Relaxed structures from a DFT study of interstitial O near the interface of monoclinic HfO2(001) on amorphous SiO2

They can include metastable forms and reference structures, such as a clean host or a free molecule. Learned potentials proposed many of the starting structures, and made any amorphous part.

A periodic cell (Hf50O179Si39), relaxed in r2SCAN:
268
Lattice="11.4649 0 0 0.1224 11.5557 0 0 0 26.6217" pbc="T T T"
O 10.498 1.811 0.133
O 0.518 4.059 0.076
O 2.899 8.614 0.129
O 7.946 8.804 0.111
O 3.459 11.304 0.093
O 1.167 6.718 0.205
O 6.221 4.135 0.301
O 2.814 2.282 0.531
O 9.648 5.302 0.503
O 0.612 9.308 0.55
O 7.473 0.213 0.685
Hf 5.694 11.384 0.728
O 5.465 6.979 0.822
Hf 3.55 6.758 1.02
Hf 10.018 9.002 0.994
Hf 0.806 2.222 1.232
Hf 7.813 4.468 1.26
Hf 9.155 0.759 1.439
Hf 4.789 3.174 1.382
Hf 0.167 5.573 1.588
Hf 2.454 10.096 1.571
Hf 6.864 7.958 1.691
O 1.229 0.303 1.783
O 8.353 2.662 1.823
O 3.666 4.855 1.757
O 5.91 9.701 1.908
O 10.663 7.337 2
O 5.54 1.443 2.378
O 10.188 10.674 2.436
O 0.976 3.767 2.549
O 7.808 6.151 2.478
O 3.358 8.366 2.598
O 8.66 8.667 2.734
O 10.865 1.745 2.755
O 6.351 4.016 2.829
O 1.77 6.283 2.775
O 3.941 10.979 2.761
O 3.635 2.852 3.262
O 10.402 5.119 3.252
O 1.326 9.749 3.306
O 8.224 0.56 3.352
O 5.978 7.588 3.54
Hf 0.277 0.006 3.672
Hf 7.213 2.299 3.708
Hf 2.697 4.613 3.689
Hf 9.558 6.973 3.724
Hf 4.916 9.352 3.761
Hf 4.056 1.049 4.048
Hf 1.851 7.93 4.141
Hf 8.743 10.284 4.133
Hf 10.933 3.346 4.164
Hf 6.399 5.678 4.183
O 2.015 0.807 4.394
O 8.924 3.079 4.482
O 4.397 5.413 4.456
O 11.301 7.588 4.541
O 6.73 10.053 4.468
O 5.963 1.303 5.072
O 1.395 3.636 5.093
O 8.306 5.922 5.126
O 10.638 10.546 5.081
O 3.739 8.247 5.174
O 11.218 1.462 5.338
O 6.675 3.779 5.387
O 2.143 6.09 5.379
O 9.024 8.384 5.374
O 4.448 10.728 5.353
O 3.693 2.013 5.944
O 1.459 8.948 5.946
O 10.585 4.334 5.996
O 8.382 11.203 6.026
O 6.046 6.567 6.078
Hf 1.678 1.742 6.277
Hf 10.932 8.647 6.342
Hf 6.367 10.959 6.319
Hf 8.56 4.041 6.354
Hf 4.016 6.369 6.363
Hf 10 0.418 6.747
Hf 5.424 2.744 6.74
Hf 3.204 9.658 6.749
Hf 0.87 5.087 6.758
Hf 7.785 7.347 6.793
O 8.942 2.155 7.035
O 2.189 11.428 7.003
O 4.444 4.518 7.095
O 6.779 9.108 7.097
O 11.375 6.867 7.173
O 6.346 1.031 7.717
O 1.758 3.364 7.683
O 10.998 10.268 7.699
O 8.678 5.654 7.76
O 4.116 7.961 7.776
O 0.198 1.313 7.92
O 7.105 3.639 7.999
O 2.551 5.936 7.995
O 9.432 8.219 8.035
O 4.889 10.535 7.952
O 2.143 9.337 8.531
O 4.454 2.466 8.594
O 11.358 4.811 8.605
O 9.074 0.161 8.698
O 6.804 7.074 8.711
Hf 8.042 1.909 8.94
Hf 3.447 4.233 8.947
Hf 1.202 11.132 8.865
Hf 10.308 6.525 9.036
Hf 5.794 8.834 8.972
Hf 4.907 0.606 9.308
Hf 0.266 2.958 9.29
Hf 7.221 5.219 9.433
Hf 2.632 7.553 9.418
Hf 9.492 9.802 9.424
O 2.865 0.366 9.537
O 9.704 2.861 9.508
O 7.487 9.656 9.73
O 5.197 4.96 9.818
O 0.615 7.142 9.867
O 2.155 3.21 10.255
O 11.433 10.115 10.29
O 6.799 0.846 10.381
O 9.052 5.497 10.391
O 4.548 7.784 10.39
O 0.591 1.056 10.483
O 7.417 3.343 10.594
O 2.944 5.619 10.598
O 5.244 10.292 10.566
O 9.779 7.971 10.718
O 4.509 1.579 11.119
O 2.223 8.76 11.069
O 11.368 3.916 11.184
O 9.145 10.656 11.345
Hf 2.518 1.298 11.364
O 6.803 6.118 11.491
Hf 9.335 3.6 11.552
Hf 4.813 5.954 11.599
Hf 0.248 8.197 11.626
Hf 10.748 0.087 11.747
Hf 7.185 10.505 11.718
O 9.624 1.676 11.833
Hf 6.342 2.204 11.928
Hf 3.902 9.534 11.88
Hf 1.615 4.596 11.983
O 2.766 11.103 12.152
Hf 8.477 7.019 12.328
O 7.425 8.715 12.347
O 1.53 6.745 12.43
O 5.135 3.944 12.474
O 2.648 2.917 12.77
O 10.987 9.726 12.931
O 9.391 4.977 13.04
O 4.014 7.753 12.978
O 7.423 0.624 13.13
O 10.569 7.069 13.131
O 7.779 3.039 13.188
O 5.226 10.679 13.21
O 0.298 0.652 13.349
O 3.373 5.402 13.304
O 0.875 9.35 13.417
Si 4.057 3.271 13.527
Si 2.733 6.892 13.511
O 4.96 1.81 13.626
O 0.52 4.742 13.633
Si 10.641 5.577 13.896
Si 8.217 1.765 14.101
Si 4.699 0.282 14.273
O 7.993 6.936 14.285
O 9.797 1.861 14.532
O 3.126 0.356 14.651
Si 11 0.798 14.756
O 2.102 7.583 14.85
Si 1.12 8.868 15.029
O 3.756 3.521 15.06
O 10.298 11.031 15.222
O 10.435 5.462 15.502
O 7.549 1.788 15.572
O 5.505 0.231 15.666
Si 7.949 7.57 15.745
O 11.17 8.599 15.701
O 8.604 9.073 15.74
O 0.758 1.004 15.817
O 1.867 10.055 15.801
Si 2.107 0.083 15.869
Si 10.029 9.706 16.093
O 6.452 7.728 16.334
Si 6.326 1.351 16.51
Si 4.175 3.608 16.601
O 4.428 5.178 16.849
O 5.468 2.68 16.856
O 8.698 6.693 16.906
Si 10.047 5.824 17.025
O 2.868 0.405 17.249
O 2.95 3.06 17.503
O 4.262 7.752 17.624
O 10.155 10.081 17.645
O 11.218 6.732 17.69
Si 5.812 8.254 17.713
O 6.083 9.827 17.848
O 6.817 0.712 17.905
Si 3.85 6.213 17.95
O 2.263 6.085 18.011
O 9.886 4.57 18.083
Si 2.7 1.655 18.269
O 1.2 1.602 18.816
Si 0.898 6.424 18.78
Si 6.753 10.936 18.814
O 6.397 7.618 19.099
Si 9.83 10.466 19.174
O 4.558 5.759 19.334
O 3.822 1.52 19.406
O 8.221 10.524 19.385
O 10.413 0.32 19.515
Si 10.499 4.34 19.597
O 0.44 5.148 19.663
O 1.13 7.724 19.69
Si 0.059 1.413 19.935
O 10.731 2.806 20.011
Si 5.856 6.42 20.036
O 5.697 11.166 20.021
O 10.516 9.343 20.123
O 7.071 5.39 20.24
O 1.589 10.155 20.499
Si 4.582 0.75 20.601
Si 0.544 8.905 20.592
O 9.546 4.925 20.76
O 0.832 0.984 21.314
O 5.577 1.796 21.318
Si 8.1 5.004 21.431
O 3.403 0.128 21.546
O 5.33 6.86 21.514
Si 1.951 11.279 21.629
O 7.589 3.558 22.023
O 5.083 4.235 22.024
O 0.487 8.425 22.137
Si 6.083 2.984 22.272
Si 4.943 5.741 22.62
O 8.133 6.179 22.573
O 1.586 10.616 23.08
O 3.468 5.866 23.201
Si 0.682 9.301 23.478
O 5.98 2.369 23.778
O 5.942 5.866 23.887
Si 7.359 6.609 23.949
O 10.701 9.735 24.022
O 7.114 8.177 24.241
O 10.142 0.66 24.35
O 11.178 2.971 24.444
O 1.741 4.542 24.418
O 8.24 10.44 24.546
O 3.511 1.412 24.595
Si 3.219 5.125 24.63
O 1.345 8.403 24.637
O 10.77 5.518 24.755
Si 9.776 10.749 24.847
Si 4.813 2.381 24.879
O 4.201 3.866 24.947
Si 0.328 4.325 25.084
Si 11.083 1.59 25.231
O 8.193 6.023 25.21
Si 7.257 9.397 25.316
O 1.13 1.078 25.696
O 3.439 6.152 25.797
Si 9.708 6.219 25.751
O 5.926 10.169 25.76
Si 2.766 1.079 25.995
O 10.155 7.726 26.014
Si 1.395 8.207 26.231
O 5.257 1.797 26.348
O 9.969 10.757 26.462

A periodic cell (Hf50O179Si39, charge -1, net moment 1 μB), relaxed in r2SCAN:
268
Lattice="11.4649 0 0 0.1224 11.5557 0 0 0 26.6217" pbc="T T T"
O 10.47 1.861 0.14
O 0.509 4.108 0.083
O 2.851 8.672 0.119
O 7.91 8.858 0.144
O 3.429 11.348 0.118
O 1.141 6.759 0.22
O 6.138 4.194 0.332
O 2.752 2.323 0.539
O 9.611 5.327 0.548
O 0.558 9.335 0.542
O 7.43 0.278 0.652
Hf 5.655 11.432 0.729
O 5.421 7.045 0.798
Hf 3.51 6.808 0.992
Hf 9.967 9.041 1.017
Hf 0.756 2.255 1.262
Hf 7.74 4.514 1.284
Hf 9.098 0.81 1.445
Hf 4.709 3.222 1.421
Hf 0.104 5.61 1.616
Hf 2.38 10.124 1.588
Hf 6.794 8.013 1.721
O 1.165 0.339 1.806
O 8.289 2.709 1.843
O 3.583 4.919 1.768
O 5.833 9.759 1.923
O 10.601 7.379 2.031
O 5.448 1.467 2.388
O 10.105 10.711 2.433
O 7.72 6.19 2.495
O 0.885 3.799 2.571
O 3.265 8.381 2.595
O 10.789 1.767 2.777
O 1.657 6.302 2.834
O 8.588 8.694 2.764
O 3.832 10.991 2.809
O 6.271 4.041 2.854
O 8.116 0.581 3.322
O 3.525 2.882 3.259
O 10.297 5.138 3.255
O 1.218 9.762 3.303
O 5.869 7.613 3.537
Hf 0.182 0.027 3.703
Hf 7.119 2.319 3.731
Hf 2.593 4.647 3.73
Hf 9.467 6.997 3.759
Hf 4.811 9.38 3.792
Hf 3.944 1.08 4.067
Hf 10.833 3.377 4.195
Hf 6.298 5.713 4.216
Hf 1.743 7.958 4.168
Hf 8.64 10.326 4.152
O 1.907 0.812 4.432
O 8.83 3.051 4.543
O 4.296 5.429 4.485
O 6.627 10.061 4.496
O 11.199 7.581 4.599
O 5.842 1.341 5.07
O 1.284 3.664 5.117
O 8.2 5.957 5.149
O 10.523 10.579 5.092
O 3.619 8.279 5.185
O 11.121 1.494 5.386
O 6.579 3.807 5.413
O 2.036 6.106 5.429
O 8.926 8.418 5.419
O 4.347 10.754 5.387
O 3.566 2.057 5.926
O 10.467 4.409 5.982
O 1.333 8.997 5.951
O 8.251 11.322 5.978
O 5.932 6.609 6.09
Hf 1.565 1.752 6.332
Hf 8.452 4.066 6.396
Hf 3.899 6.378 6.408
Hf 10.822 8.649 6.4
Hf 6.248 10.982 6.354
Hf 9.869 0.443 6.786
Hf 5.291 2.763 6.753
Hf 0.748 5.08 6.816
Hf 7.669 7.377 6.848
Hf 3.074 9.679 6.789
O 4.32 4.538 7.124
O 6.682 9.154 7.137
O 2.101 11.466 7.076
O 8.941 2.258 7.19
O 11.299 6.884 7.271
O 6.183 1.057 7.714
O 1.61 3.365 7.713
O 10.847 10.295 7.708
O 8.547 5.666 7.8
O 3.975 7.976 7.786
O 0.064 1.294 8.007
O 6.983 3.634 8.02
O 2.418 5.922 8.05
O 4.742 10.543 7.985
O 9.327 8.216 8.09
O 4.244 2.446 8.541
O 1.972 9.322 8.536
O 8.796 0.11 8.6
O 11.108 4.717 8.624
O 6.663 7.084 8.721
Hf 7.843 1.897 8.989
Hf 3.304 4.222 8.998
Hf 5.637 8.854 9.012
Hf 1.071 11.14 8.955
Hf 10.213 6.534 9.117
Hf 4.66 0.623 9.357
Hf 0.089 2.908 9.399
Hf 9.368 9.86 9.449
Hf 7.092 5.224 9.461
Hf 2.489 7.565 9.469
O 2.659 0.339 9.691
O 5.086 4.941 9.797
O 7.359 9.598 9.774
O 9.574 2.458 9.912
O 0.521 7.047 9.974
O 1.935 3.242 10.286
O 11.268 10.139 10.286
O 6.527 0.877 10.36
O 8.958 5.42 10.441
O 4.42 7.757 10.375
O 0.423 1.019 10.642
O 7.28 3.339 10.592
O 2.85 5.62 10.648
O 5.065 10.254 10.611
O 9.697 7.964 10.775
O 4.227 1.764 11.046
O 2.107 8.8 11.088
O 11.155 3.914 11.25
O 8.998 10.912 11.258
O 6.727 6.156 11.485
Hf 2.288 1.33 11.604
Hf 9.124 3.617 11.645
Hf 4.732 6.002 11.593
Hf 7.013 10.471 11.682
Hf 0.155 8.26 11.766
Hf 5.988 2.206 11.955
Hf 1.401 4.705 11.963
Hf 10.795 11.508 11.973
Hf 3.749 9.474 12.069
O 2.878 11.181 12.308
Hf 8.426 7.045 12.371
O 7.504 8.756 12.399
O 4.999 4.023 12.516
O 1.479 6.794 12.554
O 9.594 1.658 12.826
O 2.484 3.093 12.802
O 11.198 9.837 12.838
O 7.212 0.598 12.941
O 4.14 7.531 12.95
O 7.565 3.043 13.114
O 9.279 4.961 13.133
O 10.497 7.059 13.163
O 5.378 10.425 13.189
O 0.654 0.928 13.296
O 3.213 5.397 13.397
O 4.88 1.543 13.532
Si 3.732 3.834 13.534
Si 2.683 7.068 13.648
Si 8.207 1.664 13.69
O 0.403 4.743 13.656
O 2.307 8.868 13.786
Si 10.547 5.582 13.959
Si 4.96 0.093 14.234
O 8.119 6.992 14.373
Si 0.19 0.866 14.843
O 3.67 11.32 14.925
O 3.876 3.425 15.04
O 10.558 11.322 15.015
O 11.134 2.372 15.232
O 8.105 1.599 15.309
O 2.249 7.059 15.264
Si 1.764 8.641 15.327
O 5.979 0.159 15.499
O 0.182 8.886 15.517
O 9.023 9.209 15.513
O 10.406 5.477 15.568
Si 8.266 7.772 15.753
Si 10.43 9.918 15.847
O 1.282 0.396 15.938
Si 2.779 11.159 16.225
Si 6.795 1.318 16.258
O 6.796 7.971 16.383
O 2.5 9.572 16.43
O 5.957 2.704 16.469
Si 4.567 3.534 16.475
O 4.736 5.117 16.748
O 9.045 7.025 16.999
Si 10.255 5.963 17.091
O 10.469 10.285 17.423
O 3.348 0.241 17.536
O 3.482 2.92 17.491
O 0.141 6.717 17.598
O 4.57 7.677 17.594
O 7.152 0.765 17.74
Si 6.06 8.324 17.757
Si 4.179 6.125 17.888
O 6.212 9.912 17.924
O 2.604 5.979 18.122
O 10.007 4.786 18.227
Si 3.079 1.622 18.345
O 1.519 1.688 18.727
Si 7.034 11.046 18.727
Si 1.209 6.423 18.774
Si 10.136 10.558 18.97
O 6.637 7.678 19.148
O 4.962 5.647 19.225
O 8.524 10.594 19.215
O 10.729 0.384 19.417
O 4.05 1.645 19.619
Si 10.699 4.426 19.678
O 0.633 5.242 19.723
O 1.421 7.744 19.668
Si 0.368 1.482 19.842
O 11.014 2.866 19.941
O 10.802 9.382 19.876
Si 6.115 6.428 20.03
O 6.055 11.346 19.987
O 7.361 5.46 20.328
Si 0.768 8.946 20.501
O 1.842 10.17 20.47
Si 4.86 0.77 20.696
O 9.779 4.87 20.942
O 1.148 1.032 21.22
O 5.828 1.755 21.521
O 5.428 6.835 21.456
O 3.679 0.038 21.579
Si 8.311 5.041 21.565
Si 2.194 11.287 21.606
O 5.188 4.219 21.998
O 0.555 8.526 22.059
O 7.725 3.634 22.182
Si 6.223 3.034 22.394
Si 5.005 5.731 22.564
O 8.28 6.234 22.69
O 1.709 10.652 23.043
O 3.521 5.866 23.128
Si 0.737 9.373 23.426
O 5.985 5.866 23.845
O 6.032 2.502 23.922
Si 7.378 6.638 23.997
O 10.76 9.848 23.963
O 7.089 8.197 24.278
O 10.098 0.727 24.365
O 11.22 3.007 24.449
O 1.691 4.706 24.39
O 8.26 10.429 24.53
O 3.505 1.463 24.617
Si 3.2 5.212 24.588
O 1.316 8.444 24.616
O 10.692 5.526 24.783
Si 9.788 10.786 24.834
Si 4.785 2.461 24.931
O 4.125 3.926 24.955
Si 0.314 4.384 25.097
Si 11.068 1.634 25.241
O 8.127 6.048 25.31
Si 7.248 9.437 25.332
O 1.102 1.079 25.692
O 3.429 6.261 25.736
O 5.918 10.226 25.749
Si 9.662 6.243 25.799
Si 2.735 1.117 26.008
O 10.111 7.755 26.025
Si 1.352 8.246 26.218
O 5.196 1.862 26.399
O 9.954 10.784 26.45

A periodic cell (Hf50O179Si39, charge -2), relaxed in r2SCAN:
268
Lattice="11.4649 0 0 0.1224 11.5557 0 0 0 26.6217" pbc="T T T"
O 10.495 1.848 0.122
O 0.535 4.094 0.07
O 2.877 8.658 0.13
O 7.93 8.844 0.124
O 3.457 11.336 0.103
O 1.159 6.745 0.217
O 6.165 4.18 0.314
O 2.78 2.31 0.531
O 9.637 5.31 0.527
O 7.453 0.26 0.634
O 0.581 9.325 0.55
Hf 5.677 11.418 0.72
O 5.432 7.021 0.801
Hf 3.521 6.788 1.014
Hf 9.987 9.027 1.008
Hf 0.779 2.239 1.25
Hf 7.767 4.498 1.267
Hf 9.122 0.795 1.431
Hf 4.74 3.204 1.411
Hf 0.128 5.592 1.608
Hf 2.412 10.114 1.59
Hf 6.814 7.997 1.704
O 1.195 0.327 1.792
O 8.316 2.693 1.817
O 3.609 4.89 1.757
O 5.852 9.741 1.899
O 10.623 7.36 2.009
O 5.477 1.448 2.365
O 10.133 10.696 2.417
O 7.746 6.176 2.47
O 0.916 3.78 2.561
O 3.294 8.367 2.593
O 8.612 8.68 2.736
O 10.813 1.752 2.754
O 6.299 4.022 2.834
O 1.698 6.287 2.808
O 3.867 10.981 2.796
O 10.328 5.124 3.237
O 8.145 0.569 3.301
O 3.566 2.867 3.262
O 1.256 9.754 3.301
O 5.905 7.602 3.525
Hf 0.21 0.017 3.692
Hf 7.146 2.305 3.721
Hf 2.619 4.626 3.725
Hf 9.491 6.985 3.741
Hf 4.841 9.366 3.787
Hf 3.975 1.063 4.069
Hf 8.665 10.311 4.137
Hf 10.863 3.359 4.186
Hf 6.324 5.695 4.199
Hf 1.776 7.94 4.165
O 1.939 0.802 4.414
O 8.858 3.043 4.511
O 4.323 5.415 4.459
O 6.654 10.058 4.465
O 11.226 7.572 4.568
O 5.873 1.328 5.052
O 1.32 3.64 5.114
O 8.227 5.943 5.116
O 10.556 10.56 5.069
O 3.652 8.263 5.172
O 11.152 1.478 5.353
O 6.608 3.789 5.399
O 2.063 6.083 5.403
O 8.952 8.406 5.381
O 4.376 10.741 5.37
O 3.602 2.016 5.947
O 1.365 8.959 5.947
O 8.281 11.304 5.949
O 10.497 4.393 5.957
O 5.956 6.58 6.063
Hf 1.592 1.721 6.329
Hf 6.275 10.971 6.345
Hf 8.482 4.054 6.38
Hf 3.923 6.355 6.393
Hf 10.847 8.632 6.378
Hf 9.904 0.422 6.763
Hf 5.329 2.747 6.763
Hf 0.78 5.048 6.816
Hf 7.69 7.366 6.818
Hf 3.104 9.665 6.788
O 2.102 11.43 7.04
O 8.979 2.245 7.149
O 4.349 4.515 7.106
O 6.696 9.136 7.091
O 11.333 6.857 7.229
O 6.222 1.038 7.692
O 1.658 3.328 7.72
O 10.887 10.275 7.677
O 8.566 5.655 7.755
O 4.001 7.944 7.759
O 0.092 1.279 7.968
O 7.022 3.618 8.007
O 2.443 5.888 8.018
O 9.357 8.191 8.037
O 4.769 10.533 7.969
O 8.831 0.095 8.546
O 2.034 9.32 8.541
O 4.337 2.459 8.594
O 11.138 4.678 8.603
O 6.673 7.071 8.668
Hf 7.904 1.884 8.965
Hf 3.334 4.208 8.999
Hf 5.643 8.839 8.995
Hf 1.084 11.117 8.957
Hf 10.258 6.529 9.072
Hf 4.71 0.61 9.384
Hf 0.17 2.862 9.4
Hf 7.091 5.239 9.431
Hf 9.377 9.834 9.419
Hf 2.526 7.529 9.458
O 2.691 0.406 9.608
O 7.366 9.545 9.723
O 5.11 4.936 9.776
O 9.631 2.438 9.898
O 0.544 7.008 9.929
O 6.642 0.894 10.309
O 2.019 3.187 10.304
O 11.282 10.058 10.252
O 8.988 5.443 10.358
O 4.449 7.758 10.364
O 0.415 0.967 10.582
O 7.341 3.386 10.594
O 2.875 5.591 10.632
O 5.1 10.265 10.583
O 9.714 7.925 10.756
O 2.112 8.671 11.063
O 8.955 10.88 11.138
O 4.358 1.59 11.175
O 11.248 3.877 11.243
Hf 9.231 3.758 11.502
O 6.772 6.164 11.453
Hf 2.277 1.258 11.574
Hf 4.754 5.932 11.628
Hf 6.987 10.469 11.65
Hf 0.214 8.152 11.762
Hf 6.187 2.216 11.948
Hf 10.763 11.335 12
Hf 1.56 4.612 12.077
Hf 3.774 9.411 12.064
O 2.727 11.044 12.124
Hf 8.427 7.086 12.377
O 7.483 8.775 12.411
O 5.17 4.031 12.499
O 1.525 6.689 12.614
O 2.616 2.962 12.822
O 8.248 2.612 12.946
O 4.215 7.477 12.936
O 11.201 9.692 12.852
O 6.582 0.514 12.955
O 9.237 4.994 13.095
O 0.54 0.917 13.167
O 10.52 7.019 13.166
O 5.195 10.331 13.237
O 3.315 5.292 13.319
O 9.315 0.373 13.403
Si 4.004 3.451 13.575
O 0.373 4.662 13.649
Si 2.795 6.951 13.649
O 2.311 8.829 13.638
O 4.962 2.007 13.668
Si 10.538 5.542 13.935
Si 5.16 0.266 14.028
Si 8.938 1.719 14.173
O 8.102 7.016 14.376
O 3.576 0.233 14.571
Si 0.06 0.963 14.729
O 10.409 2.168 14.808
O 3.733 3.603 15.144
Si 1.881 8.735 15.204
O 2.51 7.179 15.28
O 10.958 11.164 15.336
O 5.916 0.24 15.488
O 7.979 1.78 15.473
O 10.36 5.401 15.541
O 0.307 8.666 15.575
O 9.168 9.126 15.566
O 1.382 1.056 15.672
Si 2.659 0.045 15.844
Si 8.28 7.766 15.768
Si 10.611 9.739 15.969
O 2.439 10.008 16.041
Si 6.66 1.394 16.318
O 6.821 8.066 16.394
O 5.8 2.756 16.57
Si 4.46 3.657 16.556
O 4.755 5.227 16.813
O 8.959 6.906 17.002
Si 10.192 5.873 17.065
O 3.368 0.515 17.228
O 11.523 6.644 17.578
O 4.54 7.78 17.591
O 10.566 9.955 17.582
O 3.386 3.149 17.654
Si 6.041 8.396 17.746
O 7.02 0.832 17.805
Si 4.135 6.236 17.907
O 6.143 9.98 17.931
O 2.558 6.079 18.106
O 9.972 4.682 18.191
Si 3.041 1.701 18.267
O 1.492 1.636 18.697
Si 6.99 11.08 18.746
Si 1.133 6.405 18.75
Si 10.113 10.484 19.022
O 6.616 7.745 19.144
O 8.495 10.603 19.163
O 10.707 0.344 19.349
O 4.866 5.791 19.289
O 4.019 1.527 19.526
Si 10.674 4.366 19.643
O 0.611 5.181 19.679
O 1.26 7.727 19.657
Si 0.341 1.432 19.805
O 10.987 2.814 19.94
Si 6.089 6.511 20.04
O 10.695 9.418 20.108
O 6.069 11.315 20.068
O 7.322 5.508 20.295
O 1.809 10.11 20.486
Si 0.702 8.914 20.563
Si 4.817 0.746 20.67
O 9.745 4.848 20.889
O 1.104 0.983 21.193
O 5.723 1.807 21.471
Si 8.28 5.043 21.511
O 5.466 6.905 21.503
O 3.642 0.025 21.569
Si 2.163 11.254 21.592
O 5.168 4.274 21.987
O 7.686 3.631 22.109
O 0.593 8.45 22.116
Si 6.178 3.058 22.349
Si 5.016 5.778 22.578
O 8.281 6.215 22.66
O 1.694 10.639 23.044
O 3.534 5.914 23.148
Si 0.751 9.347 23.448
O 6.029 2.507 23.876
O 6.002 5.868 23.859
Si 7.402 6.632 23.979
O 10.767 9.814 23.969
O 10.134 0.708 24.348
O 7.124 8.194 24.254
O 11.246 2.993 24.434
O 1.715 4.694 24.375
O 8.275 10.434 24.52
O 3.519 1.461 24.602
Si 3.217 5.217 24.59
O 1.349 8.439 24.638
O 10.722 5.516 24.767
Si 9.806 10.774 24.826
Si 4.8 2.46 24.909
O 4.145 3.926 24.935
Si 0.34 4.371 25.085
Si 11.097 1.619 25.227
O 8.16 6.042 25.285
Si 7.268 9.43 25.316
O 1.129 1.067 25.682
O 5.935 10.213 25.731
O 3.439 6.245 25.754
Si 9.691 6.233 25.784
Si 2.762 1.106 25.998
O 10.138 7.744 26.012
Si 1.378 8.236 26.234
O 5.222 1.855 26.372
O 9.976 10.773 26.44
